Simulation summary

Task: estimate the r2SCAN result for SrAl2O(BO3)2 [R-3c].
Answer: ρ_calc 2.73 g/cm^3, decomposition energy ΔE_d (compound minus competing phases) 21 meV atom⁻¹ and cohesive energy of the solid 6.50 eV per atom

Task: estimate the r²SCAN+rVV10 result for HgCd2Br4Cl2 [R-3m, no. 166].
Answer: ρ_calc 5.46 g/cm^3, decomposition energy ΔE_d (compound minus competing phases) 13 meV atom⁻¹ and cohesive energy of the solid 2.32 eV per atom

Task: estimate the r2SCAN result for NaZr4Se5 [R3m].
Answer: ρ_calc 6.22 g/cm^3, cohesive energy of the solid 5.18 eV per atom and DOS at the Fermi level 0.403 per eV per atom

Q: What does r2SCAN give for LiAl3Ti2O9 [P3, no. 143]?
A: The ρ_calc is 3.95 g/cm^3, the decomposition energy ΔE_d (compound minus competing phases) is 37 meV atom⁻¹ and the cohesive energy of the solid is 6.35 eV per atom.

Task: estimate the PBE result for BaRh2Si2 [I4/mmm, no. 139].
Answer: ρ_calc 6.41 g/cm^3, decomposition energy ΔE_d (compound minus competing phases) 19 meV atom⁻¹, cohesive energy of the solid 5.35 eV per atom and DOS at the Fermi level 0.26 per eV per atom

Task: estimate the r²SCAN+rVV10 result for TlPb2Cl4F3 [C2/m, no. 12].
Answer: ρ_calc 5.48 g/cm^3, decomposition energy ΔE_d (compound minus competing phases) 101 meV atom⁻¹ and cohesive energy of the solid 3.33 eV per atom

Task: estimate the r²SCAN+rVV10 result for GdIBrCl [C2/m, no. 12].
Answer: ρ_calc 5.58 g/cm^3, decomposition energy ΔE_d (compound minus competing phases) 20 meV atom⁻¹ and cohesive energy of the solid 4.25 eV per atom

Q: What does r2SCAN give for ThSn(PO4)2 [P2_1, no. 4] (without spin polarization)?
A: The ρ_calc is 5.73 g/cm^3 and the cohesive energy of the solid is 5.96 eV per atom.

Q: What does r2SCAN give for YbZn26OS26 [P1, no. 1]?
A: The ρ_calc is 4.29 g/cm^3, the decomposition energy ΔE_d (compound minus competing phases) is 33 meV atom⁻¹ and the cohesive energy of the solid is 3.26 eV per atom.

Task: estimate the PBE result for LaPd2 [P6/mmm].
Answer: ρ_calc 8.49 g/cm^3, cohesive energy of the solid 4.63 eV per atom and DOS at the Fermi level 0.60 per eV per atom

Task: estimate the r2SCAN result for CaW2Al4 [I4/mmm, no. 139].
Answer: ρ_calc 7.08 g/cm^3, decomposition energy ΔE_d (compound minus competing phases) 46 meV atom⁻¹, cohesive energy of the solid 4.82 eV per atom and DOS at the Fermi level 0.51 per eV per atom

Q: What does r2SCAN give for Nb4FeP [P4/mcc]?
A: The ρ_calc is 8.02 g/cm^3, the decomposition energy ΔE_d (compound minus competing phases) is 131 meV atom⁻¹, the cohesive energy of the solid is 5.99 eV per atom and the DOS at the Fermi level is 0.80 per eV per atom.

Q: What does r2SCAN give for IrB3S3 [Cmc21]?
A: The ρ_calc is 6.24 g/cm^3 and the cohesive energy of the solid is 5.32 eV per atom.

Task: estimate the r2SCAN result for NaAlO2 [P4_12_12, no. 92].
Answer: ρ_calc 2.74 g/cm^3, decomposition energy ΔE_d (compound minus competing phases) -103 meV atom⁻¹ and cohesive energy of the solid 5.40 eV per atom
Experiment gives NaAlO2 (Pna21) a density of 2.69 g/cm³.

Q: What does r2SCAN give for SmPd2P2 [I4/mmm, no. 139]?
A: The ρ_calc is 8.40 g/cm^3, the decomposition energy ΔE_d (compound minus competing phases) is 28 meV atom⁻¹ and the DOS at the Fermi level is 0.25 per eV per atom.

Q: What does r2SCAN give for Ra2ScInO5 [Ima2, no. 46]?
A: The ρ_calc is 7.39 g/cm^3, the decomposition energy ΔE_d (compound minus competing phases) is 29 meV atom⁻¹ and the cohesive energy of the solid is 5.38 eV per atom.